Computed values

Compound, System, Method, Remark, Reaction barrier measured from the adsorbed reactant [eV]
reaction Ru(Me-amd)(CO)* → Ru(CO)* + Me-amd* on Ru(10-15), "Me-amd: N,N'-dimethylacetamidinate", r2SCAN+rVV10//rev-vdW-DF2, the same calculation in rev-vdW-DF2 missed its lab check, 0.53